DFT results

dimerized Si(100) slab (2×1 reconstruction, one terminal H per dimer atom), band of the antisymmetric Ru-C stretch of CH bonded to two C and Ru (mixed with the skeletal bend at CH bonded to two C and Ru; one mode per cell) at the reacting site after the step Si-H* + RuCp2 → Si-Ru(C5H5)* + CpH, A_cell = 1.2 nm² by DFT (PBEsol) (remark: not checked against measurements; the product may have lower forms) → integrated IR absorption intensity per cell, polarised along the surface normal 1.6 km/mol
SiO2(101) (α-cristobalite, 4.9 single silanols/nm²), band of the symmetric Si-O stretch of O bonded to two Si (mixed with the symmetric Si-C stretch of CH3 bonded to Si; rock of CH3 bonded to Si; one mode per cell) at the reacting site after the step O-H* + SiMe2(NMe2)2 → O-SiMe2(NMe2)* + HNMe2, A_cell = 1.6 nm² by DFT (PBEsol) (remark: not checked against measurements; the product may have lower forms; less sure, as it couples to atoms that were held) → integrated IR absorption intensity per cell, polarised along the surface normal 1.0 km/mol